crystal  symmetry  method  bulk modulus [GPa]
Cd₁₂S₉TeSe₂  P31m  PET-OMat-S (machine-learned potential)  49